Simulation summary

When Rh7Sn3 (No. 12) is calculated with PBEsol, the V/N is 15 A^3/atom.
We ran GW (G0W0@r²SCAN) on Ga3Al3Sb2PAs3 (No. 8) (uniaxial [100] strain of +3%) and found that its theoretical lowest direct band-gap energy E_dir is 1.752 eV.
When CuGaSiTe4 (No. 82) is calculated with PBEsol, the heat of formation is -0.1 eV/atom.
When AuAg8 (I4/mmm) (+1% biaxial strain in the (001) plane) is calculated with PBEsol, the V/N is 17 A^3/atom.
In the lab, unstrained SnO (P4/nmm) shows a smallest direct gap of 2.27 eV. When SnO (No. 87) (-1.2% biaxial strain parallel to (100)) is calculated with r²SCAN+rVV10, the theoretical lowest direct band-gap energy E_dir is 1.301 eV.
We ran r²SCAN+D3(BJ) on C2H6N10S2 (No. 2) (at p = 6 GPa) and found that its lowest optical phonon frequency at Γ (imaginary shown as negative) is 129.7 1/cm.
We ran PBEsol+SOC on Na2OsCl6 (No. 148) and found that its net spin moment is 0.2 μB per atom.
We ran r2SCAN on C6H16O14 (No. 2) (at p = 2 GPa) and found that its mh* (harmonic average over directions) is 1.708 m_e.